the aqueous cleavage of the Si-N bond of Si(SiH3)(NH2)2-NHSiH3 (a cluster model of silicon-rich nitride) by water (helped by H3PO4), 3 further explicit waters, etchant at 1 mol/L, associative path by ωB97M-V/SMD//B3LYP-D4 (remark: this method missed its lab check; the change with temperature is unreliable; probably overstates the barrier, as another protonated group would leave first; ωB97M-V's Si-N barriers are far below those from measured etch rates) -> maximum Gibbs energy rise from the reactants or any on- or off-path minimum to a later transition state at 80 °C 63.2 kJ/mol, log10(k<sub>Eyring</sub>/s⁻¹) per bond at 80 °C with 1 mol/L etchant 3.5, maximum Gibbs energy rise from the reactants or any on- or off-path minimum to a later transition state at 160 °C 65.1 kJ/mol, log10(k<sub>Eyring</sub>/s⁻¹) per bond at 160 °C with 1 mol/L etchant 5.1
Zn-O bond-breaking reaction between HCl and Zn(OH)(H<sub>2</sub>O)<sub>2</sub>-OSn(OH)<sub>3</sub> in water (model cluster for oxides of In, Ga, Zn or Sn, including IGZO and ITO), pathway with the new ligand coordinating to the metal first, 3 additional explicit waters, preformed etchant complex at 1 mol/L by ωB97M-V/SMD//B3LYP-D4 (remark: this method missed its lab check; the change with temperature is unreliable; the metal has fewer neighbors than in many solids, so may react far more easily than its film; the metal may hold too few waters; ωB97M-V's barriers on metals are below measured ones; forms with a further bridge, which can be much lower, were left out) -> Gibbs free energy barrier at 80 °C (largest rise from the reactants or any preceding minimum) 22.0 kJ/mol, lg(k/s⁻¹) per bond from Eyring theory at 80 °C and c(preassociated etchant) = 1 mol/L 9.6
the aqueous oxidation of the Si-Ge bond of SiH2(GeH3)-GeH3 (a cluster model of SiGe) by H2O2 with F⁻, 3 further explicit waters, etchant at 1 mol/L, its parts already together, multistep oxidation by ωB97M-V/SMD//B3LYP-D4 (remark: this method missed its lab check; the change with temperature is unreliable; ωB97M-V's barriers for Ge and SiGe are far above those from measured etch rates) -> Gibbs free energy barrier at 80 °C (largest rise from the reactants or any preceding minimum) 116.5 kJ/mol, lg(k/s⁻¹) per bond from Eyring theory at 80 °C and c(preassociated etchant) = 1 mol/L -4.4
aqueous cleavage of the Si-O bond of Si(CH3)3-OSi(OH)3 (a cluster model of a silylated oxide or low-k film) by water (helped by HF), direct reaction in 1 M etchant without forming an adduct, 3 extra explicit solvent waters by ωB97M-V/SMD//B3LYP-D4 (remark: this method missed its lab check; the change with temperature is unreliable) -> Gibbs free energy barrier at 80 °C (largest rise from the reactants or any preceding minimum) 115.2 kJ/mol, log10(k<sub>Eyring</sub>/s⁻¹) per bond at 80 °C with 1 mol/L etchant -4.2
hydrolytic Si–O cleavage facilitated by aqueous H<sub>2</sub>PO<sub>4</sub>⁻ in a Si(OH)<sub>3</sub>-OSiH<sub>3</sub> cluster representing SiO<sub>2</sub>, with 3 extra explicit water molecules and 1 M etchant, via an associative route by ωB97M-V/SMD//B3LYP-D4 (remark: this method missed its lab check; the change with temperature is unreliable) -> Gibbs free energy barrier at 80 °C (largest rise from the reactants or any preceding minimum) 67.2 kJ/mol, log10(k<sub>Eyring</sub>/s⁻¹) per bond at 80 °C with 1 mol/L etchant 2.9, Gibbs free energy barrier at 160 °C (largest rise from the reactants or any preceding minimum) 82.0 kJ/mol, log10(k<sub>Eyring</sub>/s⁻¹) per bond at 160 °C with 1 mol/L etchant 3.1
Ga–P bond cleavage in Ga(OH)<sub>2</sub>(H<sub>2</sub>O)-PH<sub>2</sub> (a cluster model of GaP) by H<sub>3</sub>PO<sub>4</sub> in aqueous solution, pathway with the entering group first bound to the metal, at 1 M etchant with 3 more explicit waters by ωB97M-V/SMD//B3LYP-D4 (remark: this method missed its lab check; the change with temperature is unreliable; the metal has fewer neighbors than in many solids, so may react far more easily than its film; the metal may hold too few waters; ωB97M-V's barriers on metals are below measured ones) -> Gibbs free energy barrier at 80 °C (largest rise from the reactants or any preceding minimum) 75.8 kJ/mol, log10(k<sub>Eyring</sub>/s⁻¹) per bond at 80 °C with 1 mol/L etchant 1.7, Gibbs free energy barrier at 160 °C (largest rise from the reactants or any preceding minimum) 77.1 kJ/mol, log10(k<sub>Eyring</sub>/s⁻¹) per bond at 160 °C with 1 mol/L etchant 3.7
aqueous cleavage of the Ge-N bond of Ge(OH)3-NHGeH3 (a cluster model of germanium oxynitride) by HF, with 3 extra explicit water molecules and 1 M etchant, via an associative route by ωB97M-V/SMD//B3LYP-D4 (remark: this method missed its lab check; the change with temperature is unreliable) -> Gibbs free energy barrier at 80 °C (largest rise from the reactants or any preceding minimum) 41.5 kJ/mol, log10(k<sub>Eyring</sub>/s⁻¹) per bond at 80 °C with 1 mol/L etchant 6.7
the aqueous cleavage of the Si-N bond of Si(OH)3-N(SiH3)2 (a cluster model of silicon nitride) by F⁻, 3 further explicit waters, etchant at 1 mol/L, associative path by ωB97M-V/SMD//B3LYP-D4 (remark: this method missed its lab check; the change with temperature is unreliable; ωB97M-V's Si-N barriers are far below those from measured etch rates) -> Gibbs free energy barrier at 80 °C (largest rise from the reactants or any preceding minimum) 93.5 kJ/mol, log10(k<sub>Eyring</sub>/s⁻¹) per bond at 80 °C with 1 mol/L etchant -1.0
hydrolytic cleavage in water of the germanium–hydrogen bond of germanium modeled as a GeH(GeH<sub>3</sub>)<sub>2</sub>–H cluster, pure water, 6 explicit water molecules added, direct reaction, no adduct formed by ωB97M-V/SMD//B3LYP-D4 (remark: this method missed its lab check; the change with temperature is unreliable; ωB97M-V's barriers for Ge and SiGe are far above those from measured etch rates) -> Gibbs free energy barrier at 80 °C (largest rise from the reactants or any preceding minimum) 202.0 kJ/mol, per-bond log10 TST rate (rate in s⁻¹) in water alone at T = 80 °C -17.0, Gibbs free energy barrier at 160 °C (largest rise from the reactants or any preceding minimum) 215.8 kJ/mol, per-bond log10 TST rate (rate in s⁻¹) in water alone at T = 160 °C -13.1
aqueous cleavage of the In-O bond of In(OH)2(H2O)-OZn(OH)(H2O)2 (a cluster model of an oxide of In, Ga, Zn or Sn, such as IGZO or ITO) by H3PO4, pathway with the entering group first bound to the metal, at 1 M etchant with 3 more explicit waters by ωB97M-V/SMD//B3LYP-D4 (remark: this method missed its lab check; the change with temperature is unreliable; the metal has fewer neighbors than in many solids, so may react far more easily than its film; the metal may hold too few waters; ωB97M-V's barriers on metals are below measured ones; forms with a further bridge, which can be much lower, were left out) -> Gibbs free energy barrier at 80 °C (largest rise from the reactants or any preceding minimum) 25.9 kJ/mol, log10(k<sub>Eyring</sub>/s⁻¹) per bond at 80 °C with 1 mol/L etchant 9.0, Gibbs free energy barrier at 160 °C (largest rise from the reactants or any preceding minimum) 26.5 kJ/mol, log10(k<sub>Eyring</sub>/s⁻¹) per bond at 160 °C with 1 mol/L etchant 9.8
Si-Si bond breaking by HO<sub>2</sub>⁻ in water via the O-O-preserving pathway for silicon modeled as a Si(SiH<sub>3</sub>)<sub>2</sub>(OH)-SiH<sub>3</sub> cluster, with 3 extra explicit water molecules and 1 M etchant, via an associative route by ωB97M-V/SMD//B3LYP-D4 (remark: this method missed its lab check; the change with temperature is unreliable) -> Gibbs free energy barrier at 80 °C (largest rise from the reactants or any preceding minimum) 46.1 kJ/mol, log10(k<sub>Eyring</sub>/s⁻¹) per bond at 80 °C with 1 mol/L etchant 6.0
splitting of the Si–N linkage of Si(OH)<sub>3</sub>-NH<sub>2</sub> (a molecular model of silicon nitride) by a pair of HF molecules in aqueous media, 3 additional explicit water molecules, 1 M preassociated etchant, associative pathway by ωB97M-V/SMD//B3LYP-D4 (remark: this method missed its lab check; the change with temperature is unreliable; ωB97M-V's Si-N barriers are far below those from measured etch rates) -> Gibbs free energy barrier at 80 °C (largest rise from the reactants or any preceding minimum) 15.0 kJ/mol, lg(k/s⁻¹) per bond from Eyring theory at 80 °C and c(preassociated etchant) = 1 mol/L 10.7
the aqueous cleavage of the Ge-H bond of GeH(SiH3)(OH)-H (a cluster model of SiGe) by F⁻, 3 further explicit waters, etchant at 1 mol/L, associative path by ωB97M-V/SMD//B3LYP-D4 (remark: this method missed its lab check; the change with temperature is unreliable; rough, as its top isn't a saddle; ωB97M-V's barriers for Ge and SiGe are far above those from measured etch rates) -> Gibbs free energy barrier at 80 °C (largest rise from the reactants or any preceding minimum) 159.7 kJ/mol, log10(k<sub>Eyring</sub>/s⁻¹) per bond at 80 °C with 1 mol/L etchant -10.7
aqueous Ge–Si oxidation reaction between Cl<sub>2</sub> and the Ge(SiH<sub>3</sub>)(OH)<sub>2</sub>–SiH<sub>3</sub> molecular cluster model of SiGe, one-step oxidation, [etchant] = 1 M, 3 extra explicit H2O by ωB97M-V/SMD//B3LYP-D4 (remark: this method missed its lab check; the change with temperature is unreliable; ωB97M-V's barriers for Ge and SiGe are far above those from measured etch rates) -> Gibbs free energy barrier at 80 °C (largest rise from the reactants or any preceding minimum) 91.2 kJ/mol, log10(k<sub>Eyring</sub>/s⁻¹) per bond at 80 °C with 1 mol/L etchant -0.6
the aqueous cleavage of the Ge-Si bond of GeH2(SiH3)-SiH3 (a cluster model of SiGe) by HF, 3 further explicit waters, etchant at 1 mol/L, direct path with no adduct by ωB97M-V/SMD//B3LYP-D4 (remark: this method missed its lab check; the change with temperature is unreliable; ωB97M-V's barriers for Ge and SiGe are far above those from measured etch rates) -> Gibbs free energy barrier at 80 °C (largest rise from the reactants or any preceding minimum) 181.6 kJ/mol, log10(k<sub>Eyring</sub>/s⁻¹) per bond at 80 °C with 1 mol/L etchant -14.0
the aqueous cleavage of the Si-N bond of Si(OSiH3)2(OH)-NHSiH3 (a cluster model of silicon oxynitride) by water (helped by H3PO4), 3 further explicit waters, etchant at 1 mol/L, associative path by ωB97M-V/SMD//B3LYP-D4 (remark: this method missed its lab check; the change with temperature is unreliable; ωB97M-V's Si-N barriers are far below those from measured etch rates) -> Gibbs free energy barrier at 80 °C (largest rise from the reactants or any preceding minimum) 70.1 kJ/mol, log10(k<sub>Eyring</sub>/s⁻¹) per bond at 80 °C with 1 mol/L etchant 2.5, Gibbs free energy barrier at 160 °C (largest rise from the reactants or any preceding minimum) 87.6 kJ/mol, log10(k<sub>Eyring</sub>/s⁻¹) per bond at 160 °C with 1 mol/L etchant 2.4